Calculated properties

HSE06 (relaxed in HSE06) predicts that N_O in a-InGaZnO<sub>4</sub> (site bonds in the undoped host: Ga–O 1.89 Å, Zn–O 1.95 Å, In–O 2.12 Å, E<sub>F</sub> = E<sub>VBM</sub> + E<sub>g</sub>, atomic references ½N<sub>2</sub> and ½O<sub>2</sub>) (remark: a learned potential made the glass; not checked against measurements, and a related check on crystals missed; one site in one model) has a formation energy (charge 0) of 4.74 eV and a formation energy (charge -1) of 3.80 eV.
r²SCAN+rVV10 predicts that a single Ru adatom atop a coherently strained Mo monolayer on Ru(0001) (remark: not checked against measurements; the added element's arrangement is assumed) has a hopping diffusion barrier in the easiest direction of 0.426 eV.
r²SCAN on r²SCAN+rVV10 geometries predicts that intact adsorbed O2 on bare Cu(111) surface (at a coverage of 1.14/nm²) has a work function with the adsorbate of 5.27 eV.
rev-vdW-DF2//r²SCAN+rVV10 predicts that the reaction Ru(tmm)(CO)3 → Ru(tmm)(CO)2* + CO (Ru(tmm)(CO)3 = tricarbonyl(trimethylenemethane)ruthenium) at a full inhibitor layer of (tert-butyl)(dimethylamino)dimethylsilane (bound by SiMe2(tBu)(NMe2) + H* → SiC6H15* + C2H7N; 2.1 per nm²) on OH-terminated amorphous SiO<sub>2</sub> (4.1 OH nm⁻²) (1.45 nm² supercell) (remark: not checked against measurements; one patch of a glass that a learned potential made; the slab has a lower form) has a reaction energy (from the separated reactants to the adsorbed products) of 1.76 eV and a reaction energy (from the separated reactants to the separated products) of 1.54 eV.
rev-vdW-DF2 gives MoH(CO)<sub>2</sub> adsorbed on the Mo (110) facet a longest C-O bond length within the adsorbate of 1.32 Å and a Mo-H bond length within the adsorbate of 1.96 Å.
r²SCAN with semicore states predicts that a Zn atom (bonded to 4 O at 1.91 to 2.08 Å) (the 2nd highest in coupling of 3 such) in amorphous In-Ga-Zn oxide (In:Ga:Zn = 2:2:1) (defect-free, quenched sample 1) (remark: such values missed their lab check; a learned potential made the glass; the sign means little, as η is near 1) has a quadrupole coupling C_Q of ⁶⁷Zn of -22.3 MHz.
optB88-vdW on rev-vdW-DF2 geometries predicts that an ordered monolayer of the sulfonic acid C12H26O3S (R-SO3H → RSO3* + H*, R = dodecyl, H* on a surface anion) on bare monoclinic HfO2(001) (2.53 molecules per nm², 2 per cell) (remark: this kind of calculation missed its lab check; such changes were mostly too negative; includes a rearrangement of the surface) has a change in work function on coating (the step in the vacuum level, with no band bending) of -1.35 eV.
r²SCAN+rVV10 predicts that HCl adsorbed on Si(111)-(1×1)-Cl with monolayer Cl termination of the top Si atoms (molecularly adsorbed at 0.87 per nm²) (remark: not checked against measurements) has an adsorption energy (negative if bound) of -0.15 eV.
r²SCAN-D4//ωB97X-D3(BJ) predicts that gaseous MoH(CO) (name: carbonylhydridomolybdenum) (remark: not checked against measurements) has a vertical ionization energy of 8.21 eV, an adiabatic ionization energy of 7.20 eV and a vertical electron affinity of 0.83 eV.
PW6B95-D3(BJ)//ωB97X-D3(BJ) gives the gas-phase oxidative addition of NH<sub>3</sub> to Ru(CH<sub>2</sub>CHCHCH<sub>2</sub>)(CO)<sub>2</sub> to form RuH(CH<sub>2</sub>CHCHCH<sub>2</sub>)(NH<sub>2</sub>)(CO)<sub>2</sub> (remark: the same calculation in ωB97M-V missed its lab check on activation energies; part of the path wasn't followed, so the barrier may be higher) an activation enthalpy at 298 K (from separated reactants, singlet path) of 101.9 kJ/mol.
a collision-limit estimate on ωB97M-V//PBE0-D3(BJ) predicts that the gas-phase reaction BiEtCl2 → BiCl2 + Et (remark: not checked against measurements) has a log10 of an upper bound on the high-pressure rate constant in s⁻¹ (200 °C) of -2.1, a log10 of an upper bound on the high-pressure rate constant in s⁻¹ (300 °C) of 1.7 and a log10 of an upper bound on the high-pressure rate constant in s⁻¹ (400 °C) of 4.3.
PBEsol + Boltzmann transport with a constant relaxation time predicts that HfSb (Cmcm) (r2SCAN structure, axes a < b < c) (remark: the same calculation in r2SCAN missed its lab check on Hall coefficients for a constant mean free path; the mean Hall coefficient's sign depends on the scattering that is assumed) has an ordinary weak-field Hall coefficient at 295 K (negative if electron-like) (field along a) of -6.11 ×10⁻¹⁰ m³/C, an ordinary weak-field Hall coefficient at 295 K (negative if electron-like) (field along b) of 5.15 ×10⁻¹⁰ m³/C, an ordinary weak-field Hall coefficient at 295 K (negative if electron-like) (field along c) of -4.43 ×10⁻¹⁰ m³/C and an ordinary weak-field Hall coefficient at 295 K (negative if electron-like) (averaged over directions) of -1.79 ×10⁻¹⁰ m³/C.
ωB97M-V//r²SCAN+rVV10 predicts that SiH<sub>3</sub>(NiPr<sub>2</sub>) on fluorinated wurtzite ZnO(10-10), surface F density 11.9 × 10¹⁴ cm⁻² (molecularly adsorbed at 0.75 per nm²) (remark: not checked against measurements; the surface is metastable, as it has a lower form; a bond of the surface opens) has an adsorption energy (negative if bound) of -1.36 eV.
PBE0-D3(BJ) predicts that the gas-phase reaction RhCp(CO)(py) → RhCp(CO) + pyridine (py: pyridine) (remark: not checked against measurements; a ground state's spin is unsure) has a bond dissociation enthalpy at 298 K of 148.6 kJ/mol and a reaction entropy at 298 K and 1 bar of 170 J/(mol K).
HSE06 on r²SCAN+rVV10 geometries predicts that B-doped zinc-blende AlN (25% of cations replaced) (relaxed lattice parameters and positions (zero stress), one Al<sub>36</sub>B<sub>12</sub>N<sub>48</sub> SQS, no configurational averaging) (remark: not checked against measurements) has an energy relative to the wurtzite phase of 48.5 meV per formula unit.
HSE06 on r²SCAN geometries gives an O atom (neighbours Ga at 1.85 Å (which has 4 O), Zn at 1.97 Å (4 O), Zn at 2.00 Å (3 O), Zn at 2.41 Å (5 O); 3.09 Å from the defect) at an O vacancy (charge +1; the missing O was bonded to 4 Zn; nearest metals Zn at 1.5 Å, Zn at 2.0 Å, Zn at 2.0 Å, Zn at 2.9 Å and Zn at 3.5 Å) in amorphous gallium zinc oxide with an atomic Ga:Zn ratio of 1:5 (remark: a learned potential made the glass; this form is never the stable one in HSE06) a net s spin on the atom (in its PAW sphere) of 0.002 electrons and a net p spin on the atom (in its PAW sphere) of 0.035 electrons.